Computed values

At the r2SCAN level, MnCoAs₂ [Pnnm, No. 58] shows an occupation n_4p per As atom of 3.8 and a barycentre of the filled part of the As 4p band referenced to the Fermi energy of -3.87 eV.

According to r2SCAN, Y3Pd2AuIn3 [P-62m] has an occupation n_5s per In atom of 1.2, a barycentre of the filled part of the In 5s band referenced to the Fermi energy of -5.79 eV, an occupation n_5p per In atom of 2.4 and a barycentre of the filled part of the In 5p band referenced to the Fermi energy of -2.39 eV.

At the r2SCAN level, BaSrAg10 [Pmmm] shows an occupation n_5p per Ba atom of 6.0, a barycentre of the filled part of the Ba 5p band referenced to the Fermi energy of -14.17 eV, an occupation n_4d per Ag atom of 9.9 and a barycentre of the filled part of the Ag 4d band referenced to the Fermi energy of -4.92 eV.

According to r2SCAN, Pd₅Cu₅Au₂ [C2/m, No. 12] has an occupation n_4d per Pd atom of 9.5, a barycentre of the filled part of the Pd 4d band referenced to the Fermi energy of -2.47 eV, an occupation n_3d per Cu atom of 9.8, a barycentre of the filled part of the Cu 3d band referenced to the Fermi energy of -2.22 eV, an occupation n_5d per Au atom of 9.7 and a barycentre of the filled part of the Au 5d band referenced to the Fermi energy of -4.57 eV.